At the r2SCAN level, the (11-20) surface of MgSc4PdCu2 in R-3m (4.7 Å film) shows a density of states within about 0.2 eV of the Fermi level of 0.937 states/eV per atom.

According to optB88-vdW, a neutral Pb-site vacancy (site 6 of 6) in Pb<sub>6</sub>S<sub>2</sub>Se<sub>3</sub>Te in P3m1 (36-atom host supercell, chemical potentials taken from the elemental phases) (remark: doubtful: it includes the strain energy of another functional's geometry) has a defect formation energy of 2.39 eV.

According to PBEsol, a neutral Pt-site vacancy (site 4 of 4) in Sn<sub>2</sub>Pt<sub>9</sub>Sc in P4/mmm (24-atom host supercell, chemical potentials taken from the elemental phases) has a defect formation energy of 1.43 eV.

At the HLE16 level, a (100) slab of Zn<sub>3</sub>SSe<sub>2</sub> in I-4m2 (t<sub>film</sub> = 7.8 Å) shows a calculated band gap of 3.21 eV.

According to HSE06, Cl incorporated on the O sublattice (2-fold site) in V<sub>3</sub>SrO<sub>7</sub> in Pmmn (doped with 7.14% chlorine) (remark: doubtful: two programs disagree under PBEsol) has a calculated widest gap near the Fermi level of 3.096 eV, a net spin moment of the cell of 7 μB and a largest spin moment on one atom of 1.587 μB.

According to r2SCAN, Nb2IrPdSi2 in Pmc21 has a density of states within about 0.4 eV of the Fermi level of 0.465 states/eV per atom.

At the HSE06 level, MoVP<sub>2</sub> in P-3m1 shows a density of states within about 0.2 eV of the Fermi level of 0.316 states/eV per atom and a mean Fermi velocity of 5.523 10⁵ m/s.

At the r2SCAN+rVV10 level, PbZrO<sub>4</sub> in I4<sub>1</sub>/a shows a volume of 12.1 Å³ per atom.

At the PBEsol level, a (110) slab of Heusler SnCuRh<sub>2</sub> (t<sub>film</sub> = 8.7 Å) shows a work function of 4.80 eV.

At the LDA level, the (110) surface of Sc5ZrIn4 in P4/mmm (7.0 Å film) shows a density of states within about 0.2 eV of the Fermi level of 1.180 states/eV per atom.

According to PBEsol, Pb incorporated on the Zn sublattice (site 2 of 2) in ZnAs<sub>2</sub> in P2<sub>1</sub>/c (1-in-8 replacement) has a substitution energy of 1.47 eV.

At the PBEsol level, the (001) surface of W2Mo in Cmcm (6.7 Å film) (remark: doubtful) shows a density of states within about 0.2 eV of the Fermi level of 0.878 states/eV per atom.

According to PBEsol, a (010) slab of Ga<sub>3</sub>InCu in P2<sub>1</sub>/m (t<sub>film</sub> = 7.8 Å) has a work function of 4.34 eV.

At the HSE06 level, a (110) slab of AuLa<sub>3</sub>S<sub>6</sub> in P-1 (t<sub>film</sub> = 7.1 Å) shows an electron affinity of 4.17 eV.

According to PBEsol, a 2D sheet of AsP<sub>5</sub> has a calculated widest gap near the Fermi level of 0.606 eV and a calculated gap between filled and empty levels of 0.606 eV.

At the r2SCAN level, Zn<sub>3</sub>Ti in P6<sub>3</sub>/mmc shows a lattice constant a of 5.569 Å, a lattice constant c of 4.293 Å, a density of 7.028 g/cm³, a mean distance to the nearest neighbour of 2.675 Å and a shortest distance between two atoms of 2.668 Å.

At the PBEsol+D3 level, a (10-10) slab of Zn<sub>3</sub>Cd<sub>2</sub>MgS<sub>6</sub> in P31m (t<sub>film</sub> = 17.6 Å) shows a calculated band gap of 1.98 eV.

According to HSE06, In incorporated on the Mg sublattice in Sn<sub>2</sub>ZnMgAs<sub>4</sub> in I-4 (1-in-5 replacement) has a calculated widest gap near the Fermi level of 0.733 eV and a calculated gap between filled and empty levels of 0.000 eV.

At the HSE06 level, I incorporated on the Te sublattice (next to 1 Ca and 5 La) in La<sub>4</sub>CaTe<sub>5</sub> in I4/m (1-in-15 replacement) (remark: doubtful: it includes the strain energy of another functional's geometry) shows a substitution energy of 1.31 eV.

At the HSE06 level, a (100) film of CaZn2AlSi (about 12 Å thick ({100} on the underlying tetragonal axes), with Ba for the outermost Ca) shows a calculated band gap of 0.00 eV.

According to HSE06, a (100) slab of AlAuTa<sub>2</sub> in I4/mmm (t<sub>film</sub> = 3.9 Å) has a calculated band gap of 0.00 eV.

At the HSE06 level, a neutral O-site vacancy (next to 1 Pb and 1 Ta) in PbTa<sub>2</sub>K<sub>3</sub>O<sub>9</sub> in P-3m1 (30-atom host supercell, chemical potentials taken from the elemental phases) (remark: doubtful: it includes the strain energy of another functional's geometry) shows a defect formation energy of -1.84 eV.

At the HSE06 level, Pb incorporated on the In sublattice in Ga<sub>2</sub>InN<sub>3</sub> in Pmn2<sub>1</sub> (1-in-4 replacement) (remark: doubtful: the moment doesn't fit the electron count, so bands are partly filled on this k-mesh) shows a calculated widest gap near the Fermi level of 0.374 eV, a calculated gap between filled and empty levels of 0.000 eV, a net spin moment of the cell of 0.889 μB and a largest spin moment on one atom of 0.185 μB.

According to r2SCAN, TaWCr2 in Fm-3m has a lattice constant a of 6.087 Å.